DFT results

When Ca3Ag6Sn4Si2 in C2/m is calculated with HISS (remark: doubtful: it includes the strain energy of another functional's geometry), the formation energy referenced to the I4/mmm phases of CaAg2Si2 and CaAg2Sn2 is 21.37 meV per atom.